Simulation summary

Task: estimate the MS-B86bl result for Nb3Ru5Ni4 (Pmmm) (-1% (100) biaxial strain).
Answer: density of states within about 0.4 eV of the Fermi energy 0.752 states/eV per atom

Q: What does SG4 give for LaY2ScP4 (P2/m)?
A: The density of states within about 0.4 eV of the Fermi energy is 0.148 states/eV per atom.

Task: estimate the GGA-PBEsol result for FeCu12In3 (P4/mmm) (+3% axial strain in the [100] direction).
Answer: density of states within about 0.4 eV of the Fermi energy 0.440 states/eV per atom, spin polarization P close to the Fermi level -33.07 %, maximum atom-resolved spin moment 2.620 μ_B and σ_uniaxial (tensile > 0) 1.335 GPa

Q: What does r²SCAN give for KMoOsO6 (P-31m)?
A: The density of states within about 0.4 eV of the Fermi energy is 0.403 states/eV per atom, the spin polarization P close to the Fermi level is 20.06 % and the maximum atom-resolved spin moment is 0.503 μ_B.

Task: estimate the HISS result for Fe4CoNi15 (P4/mmm) (-3% [110] uniaxial strain, lateral dimensions fixed).
Answer: density of states within about 0.4 eV of the Fermi energy 0.182 states/eV per atom, spin polarization P close to the Fermi level -1.63 % and maximum atom-resolved spin moment 3.573 μ_B

Task: estimate the r²SCAN result for Mo2Pt2S5Te3 (P3m1).
Answer: density of states within about 0.4 eV of the Fermi energy 0.424 states/eV per atom

Task: estimate the GGA-PBEsol result for Ga3B5N6Sb2 (Pm) (at a pressure of 2.5 GPa).
Answer: density of states within about 0.4 eV of the Fermi energy 0.147 states/eV per atom

Q: What does HSE12+SOC give for Ta5V3N6 (C2/m)?
A: The density of states within about 0.4 eV of the Fermi energy is 0.182 states/eV per atom.

Q: What does GGA-PBEsol give for Ta3W13 (Amm2) (-2% axial strain in the [010] direction)?
A: The density of states within about 0.4 eV of the Fermi energy is 0.404 states/eV per atom, the ΔE vs. the undeformed cell is 6.915 meV atom⁻¹ and the σ_uniaxial (tensile > 0) is -6.992 GPa.

Task: estimate the vdW-DF2 result for Fe2CoMn3 (P2/m) (-1.5% biaxial strain in the (010) plane).
Answer: density of states within about 0.4 eV of the Fermi energy 1.220 states/eV per atom and maximum atom-resolved spin moment 1.303 μ_B

Q: What does r²SCAN give for MnCoPd2Ni8 (P-1) (+0.8% (001) biaxial strain)?
A: The density of states within about 0.4 eV of the Fermi energy is 0.866 states/eV per atom, the spin polarization P close to the Fermi level is -65.27 %, the maximum atom-resolved spin moment is 3.807 μ_B, the ΔE vs. the undeformed cell is 1.576 meV atom⁻¹ and the average in-plane stress (tensile positive) is 2.744 GPa.

Q: What does r²SCAN give for Ta5NbS8 (Pm) (at a pressure of 3 GPa)?
A: The density of states within about 0.4 eV of the Fermi energy is 0.368 states/eV per atom.

Q: What does AM05 give for La5Cd2Sn (I4/mcm)?
A: The density of states within about 0.4 eV of the Fermi energy is 1.357 states/eV per atom.

Q: What does r²SCAN give for NbTa3Co7Cu (P3m1) (under +4.5% shear between [1-100] and [0001])?
A: The density of states within about 0.4 eV of the Fermi energy is 1.076 states/eV per atom, the spin polarization P close to the Fermi level is -2.65 % and the maximum atom-resolved spin moment is 1.463 μ_B.

Task: estimate the r²SCAN result for Bi2Ir2O7 (Fd-3m) (+0.8% uniaxial strain along [111]).
Answer: density of states within about 0.4 eV of the Fermi energy 0.336 states/eV per atom, ΔE vs. the undeformed cell 0.529 meV atom⁻¹ and σ_uniaxial (tensile > 0) 1.875 GPa

Task: estimate the GGA-PBEsol result for U3ReO12 (Im-3m) (remark: doubtful).
Answer: density of states within about 0.4 eV of the Fermi energy 0.790 states/eV per atom and spin polarization P close to the Fermi level 12.52 %

Task: estimate the GGA-PBEsol result for Ba2YFe3O8 (P4/mmm).
Answer: density of states within about 0.4 eV of the Fermi energy 0.413 states/eV per atom, spin polarization P close to the Fermi level -54.55 % and maximum atom-resolved spin moment 3.195 μ_B
In experiments on it, the ordered moment is 3.8 μB (for Fe, 10 K, neutron diffraction).

Q: What does DFT-LDA give for Nb2WReS8 (Pmm2) (on the lattice of Nb2WReSe8)?
A: The density of states within about 0.4 eV of the Fermi energy is 0.500 states/eV per atom and the maximum atom-resolved spin moment is 0.000 μ_B.

Task: estimate the BLYP result for HT-TiPtGe (Pnma) (-2.25% biaxial strain in the (001) plane) (remark: doubtful: the average over energy may be far from the value at the Fermi level itself, and can even change the other way).
Answer: density of states within about 0.4 eV of the Fermi energy 0.473 states/eV per atom

Q: What does vdW-DF-cx give for Hf2SeS (P-3m1)?
A: The density of states within about 0.4 eV of the Fermi energy is 0.337 states/eV per atom.

Task: estimate the vdW-DF-cx result for YNi4Si6 (I-42m).
Answer: density of states within about 0.4 eV of the Fermi energy 0.404 states/eV per atom

Task: estimate the r²SCAN result for Ni3Pd (I4/mmm) (spins ferromagnetic).
Answer: density of states within about 0.4 eV of the Fermi energy 1.171 states/eV per atom, spin polarization P close to the Fermi level -78.40 % and maximum atom-resolved spin moment 0.835 μ_B

Q: What does r²SCAN give for Nb2V2Si4As3P (I4mm)?
A: The density of states within about 0.4 eV of the Fermi energy is 0.240 states/eV per atom, the Hill shear modulus is 105.3 GPa, the E_VRH is 259.6 GPa, the single-crystal elastic constant C11 is 352.5 GPa, the single-crystal elastic constant C12 is 49.96 GPa and the single-crystal elastic constant C13 is 75.88 GPa.

Q: What does GGA-PBEsol give for YSc3Pd8Cu4 (Immm) (+0.75% axial strain in the [001] direction)?
A: The density of states within about 0.4 eV of the Fermi energy is 0.324 states/eV per atom, the ΔE vs. the undeformed cell is 0.327 meV atom⁻¹ and the σ_uniaxial (tensile > 0) is 1.052 GPa.

Task: estimate the GGA-PBEsol result for FeSi5 (I4/mcm) (-1% (001) biaxial strain).
Answer: density of states within about 0.4 eV of the Fermi energy 0.496 states/eV per atom, ΔE vs. the undeformed cell 2.701 meV atom⁻¹ and average in-plane stress (tensile positive) -3.367 GPa

Q: What does PBEsol+SOC give for W2Mn3Au (P63/mmc)?
A: The density of states within about 0.4 eV of the Fermi energy is 1.212 states/eV per atom, the maximum atom-resolved spin moment is 0.458 μ_B and the maximum on-site orbital magnetic moment (absolute value) is 0.009 μ_B.

Q: What does optB88-vdW give for LuSe5 (Cmcm) (+1.5% biaxial strain in the (010) plane)?
A: The density of states within about 0.4 eV of the Fermi energy is 0.564 states/eV per atom.

Q: What does PBEsol+SOC give for PuTl3 (Pm-3m)?
A: The density of states within about 0.4 eV of the Fermi energy is 1.499 states/eV per atom, the maximum atom-resolved spin moment is 5.051 μ_B and the maximum on-site orbital magnetic moment (absolute value) is 2.511 μ_B.

Q: What does mTASK give for Pd10Au2SeS (I4/mmm) (-1% axial strain in the [001] direction)?
A: The density of states within about 0.4 eV of the Fermi energy is 0.568 states/eV per atom.

Task: estimate the HSE result for Ta4Ru2NiAl9 (P4mm) (-3% (001) biaxial strain).
Answer: density of states within about 0.4 eV of the Fermi energy 0.467 states/eV per atom, ΔE vs. the undeformed cell 16.25 meV atom⁻¹ and average in-plane stress (tensile positive) -5.651 GPa

Task: estimate the optB88-vdW result for HfScIr2 (P42/mmc) (+3.6% axial strain in the [100] direction) (remark: doubtful: the cells may differ in a second way, such as a distortion that only some of them made, so their differences needn't come from the stated change).
Answer: density of states within about 0.4 eV of the Fermi energy 0.577 states/eV per atom

Q: What does r²SCAN give for AuCu2GaS4 (Ama2)?
A: The density of states within about 0.4 eV of the Fermi energy is 0.558 states/eV per atom and the energy relative to the ordered I-42m structure is 3.878 meV atom⁻¹.